Computed values

Compound  System  Theory  Remark  Result
the gas-phase protolysis Ni(CH2CHCH2)Cp + H2O2 → Ni(OOH)Cp + CH3CHCH2  -  PW6B95-D3(BJ)//ωB97X-D3(BJ)  the same calculation in ωB97M-V missed its lab check on activation energies  enthalpy of activation at 298 K (triplet pathway, from separated reactants) 62.6 kJ/mol
homogeneous gas reaction Nb(CH₃O)₅ + O → Nb(CH₃O)₄(HCHO) + OH (abstraction by O)  -  r2SCAN-D4//ωB97X-D3(BJ)  the same calculation in ωB97M-V missed its lab check on activation energies; the saddle lies below the separated products  enthalpy of activation at 298 K (triplet pathway, from separated reactants) -83.4 kJ/mol
gas-phase reaction WCl5 + SiH3OH → W(OSiH3)Cl4 + HCl  second reactant: a molecular model of a lone silanol, in its smallest model; surface modeled: silica  r2SCAN-D4//ωB97X-D3(BJ)  not checked against measurements; strong spin-orbit coupling is left out  Δ‡H at 298 K (doublet PES, referenced to separated reactants) -13.1 kJ/mol
protolytic elimination of C₂H₆ from Al(C₂H₅)₃ + HBr to form Al(C₂H₅)₂Br in the gas phase  -  PW6B95-D3(BJ)//ωB97X-D3(BJ)  the same calculation in ωB97M-V missed its lab check on activation energies  enthalpy barrier at 298 K with respect to the free reactants on the singlet potential energy surface -14.4 kJ/mol
vapor-phase conversion of TiF₄ to Ti(CH₃C(O)O)F₃ by protonolysis with CH₃C(O)OH (byproduct HF)  -  PBE0-D3(BJ)//ωB97X-D3(BJ)  the same calculation in ωB97M-V missed its lab check on activation energies; the saddle lies below the separated products  enthalpy barrier at 298 K with respect to the free reactants on the singlet potential energy surface 19.4 kJ/mol
gas-phase reaction Mo((CH3)3CN)2(N(CH3)2)2 + SiH3OH → Mo((CH3)3CNH)((CH3)3CN)(N(CH3)2)2(OSiH3)  second reactant: a molecular model of a lone silanol, in its smallest model; surface modeled: silica  PBE0-D3(BJ)//ωB97X-D3(BJ)  not checked against measurements  enthalpy barrier at 298 K with respect to the free reactants on the singlet potential energy surface 10.0 kJ/mol
protolytic elimination of CH₄ from Ta(CH₃)₂Cl₂I + HI to form Ta(CH₃)Cl₂I₂ in the gas phase  -  PW6B95-D3(BJ)//ωB97X-D3(BJ)  the same calculation in ωB97M-V missed its lab check on activation energies  enthalpy barrier at 298 K with respect to the free reactants on the singlet potential energy surface 29.2 kJ/mol
bimolecular oxidative-addition reaction between Ir(CH₂CHCH₂)(CO)₂(g) and SiH₄(g) producing IrH(CH₂CHCH₂)(SiH₃)(CO)₂(g)  -  r2SCAN-D4//ωB97X-D3(BJ)  the same calculation in ωB97M-V missed its lab check on activation energies  enthalpy barrier at 298 K with respect to the free reactants on the singlet potential energy surface -2.4 kJ/mol
gas-phase ligand-exchange reaction SnCl₂ + SiH₂I₂ → SnClI + SiH₂ClI  -  r2SCAN-D4//ωB97X-D3(BJ)  not checked against measurements  enthalpy barrier at 298 K with respect to the free reactants on the singlet potential energy surface 28.5 kJ/mol
gas-phase addition WO2Cl2 + SiCl(CH3)3 → WO(Si(CH3)3(O))Cl3  -  PBE0-D3(BJ)//ωB97X-D3(BJ)  not checked against measurements  enthalpy barrier at 298 K with respect to the free reactants on the singlet potential energy surface 58.1 kJ/mol
gas-phase reaction (MeCp)PtMe3 + CH₃CH₂OH → Pt(CH₃CH₂O)(CH₃)₃ + MeCpH  MeCpH: 1-methylcyclopentadiene  ωB97M-V//ωB97X-D3(BJ)  this method missed its lab check on activation energies; the saddle lies below the separated products  enthalpy barrier at 298 K with respect to the free reactants on the singlet potential energy surface 86.5 kJ/mol
the gas-phase protolysis Ti(NH2)2Cl2 + NH3 → Ti(NH2)3Cl + HCl  -  PW6B95-D3(BJ)//ωB97X-D3(BJ)  the same calculation in ωB97M-V missed its lab check on activation energies; the saddle lies below the separated products  enthalpy barrier at 298 K with respect to the free reactants on the singlet potential energy surface 57.3 kJ/mol
the gas-phase protolysis Ru(MeCp)2 + HCl → Ru(MeCp)Cl + MeCpH  MeCpH: 1-methylcyclopentadiene  r2SCAN-D4//ωB97X-D3(BJ)  the same calculation in ωB97M-V missed its lab check on activation energies; the saddle lies below the separated products  enthalpy barrier at 298 K with respect to the free reactants on the singlet potential energy surface 115.0 kJ/mol
the gas-phase protolysis NbCp(CO)4 + N2H4 → Nb(NH2NH)(CO)4 + CpH  -  PW6B95-D3(BJ)//ωB97X-D3(BJ)  the same calculation in ωB97M-V missed its lab check on activation energies; the saddle lies below the separated products  enthalpy barrier at 298 K with respect to the free reactants on the singlet potential energy surface 134.0 kJ/mol
the gas-phase reaction MoCp2 + Si(OH)(NH2)3 → MoH(OSi(NH2)3)Cp2  second reactant: a molecular model of a silanol on nitride; surface modeled: silicon nitride  PW6B95-D3(BJ)//ωB97X-D3(BJ)  not checked against measurements  enthalpy of activation at 298 K (triplet pathway, from separated reactants) 102.5 kJ/mol
the gas-phase ligand exchange SiH2I2 + SnCl4 → SiHClI2 + SnHCl3  -  PW6B95-D3(BJ)//ωB97X-D3(BJ)  not checked against measurements  enthalpy barrier at 298 K with respect to the free reactants on the singlet potential energy surface 109.2 kJ/mol
gas-phase protolysis Cu(dmap)2 + CH3CH(CH3)OH → Cu(CH3CH(CH3)O)(dmap) + Hdmap  Hdmap: 1-dimethylamino-2-propanol, dmap: 1-dimethylamino-2-propoxide  ωB97M-V//ωB97X-D3(BJ)  this method missed its lab check on activation energies; the saddle lies below the separated products  Δ‡H at 298 K (doublet PES, referenced to separated reactants) -14.2 kJ/mol
gas-phase insertion reaction of SiF₂ with CrO₂Cl₂ giving CrO₂(SiClF₂)Cl  -  PBE0-D3(BJ)//ωB97X-D3(BJ)  the same calculation in ωB97M-V missed its lab check on activation energies  enthalpy barrier at 298 K with respect to the free reactants on the singlet potential energy surface 3.7 kJ/mol
VOCl₃ + HI → V(OH)Cl₃I (addition, gas phase)  -  ωB97M-V//ωB97X-D3(BJ)  not checked against measurements  enthalpy barrier at 298 K with respect to the free reactants on the singlet potential energy surface 115.0 kJ/mol
gas-phase oxidative addition Ir(EtCp)(CO) + H2O → IrH(EtCp)(OH)(CO)  -  ωB97M-V//ωB97X-D3(BJ)  this method missed its lab check on activation energies; strong spin-orbit coupling is left out  enthalpy of activation at 298 K (triplet pathway, from separated reactants) 125.5 kJ/mol
gas-phase protolysis Cu(P(CH3)3)Cp + HCl → Cu(P(CH3)3)Cl + CpH  -  r2SCAN-D4//ωB97X-D3(BJ)  the same calculation in ωB97M-V missed its lab check on activation energies  enthalpy barrier at 298 K with respect to the free reactants on the singlet potential energy surface -7.5 kJ/mol
protolytic elimination of HCl from ZrCl₄ + CH₃SH to form Zr(CH₃S)Cl₃ in the gas phase  -  r2SCAN-D4//ωB97X-D3(BJ)  the same calculation in ωB97M-V missed its lab check on activation energies; the saddle lies below the separated products  enthalpy barrier at 298 K with respect to the free reactants on the singlet potential energy surface 45.7 kJ/mol
protolytic elimination of CH₄ from SiCl₃CH₃ + HCl to form SiCl₄ in the gas phase  -  CCSD(T)//ωB97X-D3(BJ)  the same calculation in ωB97M-V missed its lab check on activation energies  enthalpy barrier at 298 K with respect to the free reactants on the singlet potential energy surface 224.1 kJ/mol
gas-phase protolysis TaH3Cp2 + CH3CH2OH → TaH3(CH3CH2O)Cp + CpH  -  ωB97M-V//ωB97X-D3(BJ)  this method missed its lab check on activation energies; part of the path wasn't followed, so the barrier may be higher  enthalpy barrier at 298 K with respect to the free reactants on the singlet potential energy surface 134.5 kJ/mol